Calculated properties

According to LAK on r2SCAN geometries, a hydroxyl's H at an O vacancy holding two H (charge +2) in amorphous In-Zn mixed oxide with a molar In-to-Zn ratio of 1:1 (remark: such values missed their lab check, which had only other elements; a learned potential made the glass; some sites aren't minima in HSE06) has a ²H nuclear quadrupole coupling constant C_Q (mean absolute value, 4 sites) of 0.223 MHz, a minimum magnitude of the ²H quadrupolar coupling constant C_Q over 4 sites of 0.163 MHz, a largest absolute ²H quadrupole coupling constant C_Q among 4 sites of 0.263 MHz and a 1σ dispersion in the magnitude of C_Q (e²qQ/h) for ²H over 4 sites of 0.044 MHz.

At the r2SCAN+rVV10//rev-vdW-DF2 level, the reaction Ru(Me-amd)2(CO)2(g) + 2 H2O(g) → Ru(s) + 2 CH3NC(CH3)NCH2(g) + 2 CO2(g) + 3 H2(g) (Me-amd: N,N'-dimethylacetamidinate) (remark: this method missed its lab check, putting depositions too far uphill) shows a ΔE_rxn (electronic) of 3.56 eV, a reaction free energy at 200 °C with each gas at 1 bar of 0.48 eV, a reaction free energy at 300 °C with each gas at 1 bar of -0.01 eV and a reaction free energy at 400 °C with each gas at 1 bar of -0.52 eV.

According to DD-PBE0, a single F-for-O substitution in amorphous-phase Ga₂O₃ (on a threefold-coordinated O site with Ga neighbors at 1.83, 1.90 and 1.93 Å in the pristine host) (remark: a learned potential made the glass; not checked against measurements; one site in one model; includes a lasting rearrangement of the glass) has a (1+/1−) charge transition level below the CBM of 0.53 eV.

According to r2SCAN+rVV10, a top Al atom (originally bonded to 3 F and 3 O) carrying 1 NH3 on fluorinated α-Al2O3(0001), with 10.2 F per nm² (in a rebuilt form of the surface, 1.37 nm² cell) (remark: a state may be metastable; the starting site has a lower form; the surface has many rebuilt forms, and lower ones may exist) has a Bader charge on Al of 2.60 e, a Σq_Bader over the ligands of 0.06 e, an outward relaxation of the Al atom of -0.05 Å, a shortest surface bond of the Al atom of 1.79 Å and a remaining back-bond count of the Al atom to the surface of 5.

At the PBEsol level, H at an interstitial site in cubic diamond (carbon) (minimum-energy geometry along the jump path) (remark: the same calculation in r2SCAN missed its lab check) shows a lowest principal value of the force dipole tensor at defect charge q = -1, Fermi level at the top of the valence band (positive when it dilates the crystal) of 2.4 eV, an elastic dipole P_mid (intermediate eigenvalue, positive for outward expansion of the crystal), charge -1, EF = VBM of 2.4 eV and a maximum eigenvalue of the elastic dipole tensor Pij for q = -1 and EF = E_VBM (positive = expansive) of 40.2 eV.

According to HISS, an O vacancy with added F near the interface of amorphous Al2O3 on amorphous In3GaZn2O8 (1.3 Å into the amorphous In3GaZn2O8 from interface 1) (remark: one site in one model; a nearby site is lower; a lower state of another sort isn't counted; a lower structure may be missing; not checked against measurements) has a defect passivation energy, F₂ molecule reference, mid-gap Fermi level of amorphous In₃GaZn₂O₈ (negative = energy released) of -3.39 eV and a reaction energy for passivating the defect with HF and liberating 1/2 H₂, Fermi level at the middle of the amorphous In₃GaZn₂O₈ band gap (exothermic negative) of -0.35 eV.

According to binary-encounter-Bethe (BEB) theory on Hartree-Fock orbitals with an ωB97M-V threshold, gaseous SiMe2(OSiH3) (name: dimethyl(siloxo)silicon) (remark: not checked against measurements) has a peak total electron-impact ionisation cross-section of 14.2 Å² and an incident electron energy at maximum ionization cross section of 71 eV.

At the transition-state theory on r2SCAN+rVV10 level, HfCl4 adsorbed on clean molybdenum (110) surface (surface cell area 1.12 nm²) shows an Arrhenius desorption activation energy of the intact molecule at 250 °C of 3.12 eV, a base-10 logarithm of the Arrhenius A factor for non-dissociative desorption in s⁻¹ at 250 °C of 17.1, a log10 of the rate coefficient for molecular desorption in s⁻¹ at 150 °C of -20.1, a log10 of the rate coefficient for molecular desorption in s⁻¹ at 250 °C of -13.0, a log10 of the rate coefficient for molecular desorption in s⁻¹ at 350 °C of -8.2 and a log10 of the rate coefficient for molecular desorption in s⁻¹ at 450 °C of -4.7.

At the rev-vdW-DF2 level, the band of the Hf-N stretch of N bonded to two C and Hf (mixed with the rock of CH3 bonded to C; skeletal bend at N bonded to two C and Hf; the highest in wavenumber of 3 such; one mode per cell) at the reacting site after the step O-H* + Hf(NEtMe)4 → O-Hf(NEtMe)3* + HNEtMe on SiO₂ (amorphous, surface OH: 4.1 nm⁻²) (1.5 nm² surface cell) (remark: one small patch, and a learned potential made the glass; the product may have lower forms) shows an average length of the bonds undergoing the stretching vibration of 2.010 Å.

At the HSE06 level, Ga on Si's site next to Ga on Si's site in diamond cubic Si [Fd-3m] (in its lowest form at each charge) shows a ΔEf (q = 0) at a hydrostatic volume change ΔV/V0 = -1.5% of 90 meV, a ΔEf (q = 0) at a hydrostatic volume change ΔV/V0 = +1.5% of -93 meV, a formation energy relative to the unstrained crystal at -2% biaxial strain in the (001) plane, most stable orientation, defect charge 0 of 87 meV, a formation energy relative to the unstrained crystal at +2% biaxial strain in the (001) plane, most stable orientation, defect charge 0 of -196 meV, a change in defect formation energy at -1% strain under uniaxial stress along [110] for charge state 0, most favorable orientation of -16 meV and a change in defect formation energy at +1% strain under uniaxial stress along [110] for charge state 0, most favorable orientation of -72 meV.

According to HSE06-D3(BJ)//r2SCAN+rVV10, the ligand transfer O* + SO2Cl2 → O-SO2Cl* + Cl*, which hands Cl to a top Hf atom (originally bonded to 5 O) on bare amorphous HfO2 (1.19 nm² cell) (remark: not checked against measurements; one patch of a glass that a learned potential made) has a reaction barrier with respect to the adsorbed reactant of 0.47 eV, an energy of the TS referenced to the separated reactants of -0.65 eV, a reverse activation energy of 2.66 eV and an effective barrier, defined as the largest rise from any state to a later state of 0.52 eV.

At the PBE0-D3(BJ) level, the gas-phase reaction Nb(NtBu)Cl3 → Nb(NtBu)Cl2 + Cl (remark: not checked against measurements) shows a BDE at 298 K of 444.9 kJ/mol and a ΔS of reaction at T = 298 K and p = 1 bar of 164 J/(mol K).

According to r2SCAN ΔSCF, an In atom (with a share of the trapped electrons; neighbours O at 2.18, 2.22, 2.24 and 2.34 Å; nearest metal Zn at 2.73 Å; 2.71 Å from the defect) at interstitial H (charge -1; as a hydroxyl; nearest metals Zn at 2.3 Å, Zn at 2.4 Å, In at 2.7 Å, In at 2.7 Å and In at 3.1 Å) in amorphous oxide with a metal composition of In:Ga:Zn = 5:1:6 (remark: not checked against measurements; a learned potential made the glass; metals trap two of the electrons, and in HSE06 such forms are almost never as stable as charge +1; includes a lasting rearrangement of the glass; without the cell's charged background, about 0.2 eV higher per unit of positive charge) has an EB(In 3d) − ⟨EB(In 3d, defect-free film)⟩ of -0.14 eV.

According to r2SCAN, interstitial B at the metastable form of the coincidence interface of tetragonal MoSi2(110) with O-terminated α-quartz SiO2(0001) (area per solute 1.59 nm², supercell with 9:7 surface cells, rotation angle 19°, in-plane strains in SiO₂ of 4.4% and 4%) (remark: not checked against measurements; an idealized interface, with no sites tried inside the SiO2; the partner has distorted; the clean interface may be only metastable; the host has moments that may be an artifact) has a ΔE_seg for the preferred segregation site, vs an interstitial site in bulk MoSi₂ (<0 = bound) of -2.46 eV.

According to PBEsol, yttrium and cerium co-doped monoclinic Hf₀.₅Zr₀.₅O₂ (P21/c) on 6.25% and 3.12% of cation sites respectively, with 1.56% of O sites vacant for charge compensation (zero external stress, random alloy modelled by one Zr₁₅Hf₁₄Y₂CeO₆₃ SQS) (remark: not checked against measurements) has a relative energy with respect to the ferroelectric Pca2_1 phase of -37.6 meV per formula unit.

At the PBE0-D3(BJ)/SMD//B3LYP-D4 with no outer waters level, the aqueous conversion of [Pb(NH3)(OH)(H2O)2]⁺ (distorted seesaw, singlet) to [Pb(NH3)(OH)(H2O)]⁺ (trigonal pyramidal, singlet) (balanced by liquid water) (remark: not checked against measurements) shows a standard free energy change ΔG° at 25 °C of -2.7 kJ/mol.